According to WC, a neutral native C interstitial in TiHf4NbC6 [P3m1, trigonal] (48-atom supercell, elemental reference states) (remark: doubtful: it includes the strain energy of another functional's geometry) has an E_form of 2.73 eV.